Computed values

Formula; Space group; Case; Method; Remark; Result
ordered In0.25Ga0.75N; P-43m, cubic; C-on-N substitution (CN), chemical potentials set by the host's decomposition products; r²SCAN with HSE06 band edges; -; "formation energy with Fermi level at valence band top (charge +1) 3.26 eV; formation energy with Fermi level at valence band top (charge 0) 3.15 eV; formation energy with Fermi level at valence band top (charge -1) 4.40 eV"
cinnabar-type mercury selenide; -; F-on-Se substitution (FSe), in the growth limit that most favours this defect; r²SCAN+rVV10 with HSE06 band edges; -; "formation energy with Fermi level at valence band top (charge +1) -0.11 eV; formation energy with Fermi level at valence band top (charge -1) 1.76 eV"
Ba4Ti3O10; Fmm2, orthorhombic; H in an interstitial position (H_i), in the growth limit that most favours this defect; r²SCAN with HSE06 band edges; -; "formation energy with Fermi level at valence band top (charge +1) -1.51 eV; formation energy with Fermi level at valence band top (charge -1) 4.87 eV"
HfZrO4; Cmmm; interstitial O, in the growth that favours it most; r²SCAN with HSE06 band edges; -; "formation energy with Fermi level at valence band top (charge 0) 2.53 eV; formation energy with Fermi level at valence band top (charge -2) 6.74 eV"
ordered Mg0.5Cd0.5Te0.25Se0.75; C2, monoclinic; Ni-on-Mg substitution (NiMg), in the growth limit that most favours this defect; r²SCAN+rVV10 with HSE06 band edges; -; "formation energy with Fermi level at valence band top (charge +2) 0.70 eV; formation energy with Fermi level at valence band top (charge +1) 0.21 eV; formation energy with Fermi level at valence band top (charge 0) 0.64 eV; formation energy with Fermi level at valence band top (charge -1) 2.72 eV; formation energy with Fermi level at valence band top (charge -2) 5.98 eV"
La2MgGeO6; R-3; Sb on Ge's site, in the growth that favours it most; r²SCAN with HSE06 band edges; -; formation energy with Fermi level at valence band top (charge +1) -2.89 eV
ordered CdTe0.25Se0.25S0.5; I-42m, tetragonal; In-on-Cd substitution (InCd), in the growth limit that most favours this defect; r²SCAN+rVV10 with HSE06 band edges; -; "formation energy with Fermi level at valence band top (charge +1) -1.17 eV; formation energy with Fermi level at valence band top (charge 0) 0.41 eV; formation energy with Fermi level at valence band top (charge -1) 2.66 eV"
rubidium hexachloroplatinate; Fm-3m, cubic; Ba-on-Rb substitution (BaRb), in the growth limit that most favours this defect; r²SCAN+rVV10 with HSE06 band edges; further charges may be stable; "formation energy with Fermi level at valence band top (charge +1) -1.76 eV; formation energy with Fermi level at valence band top (charge 0) 0.36 eV"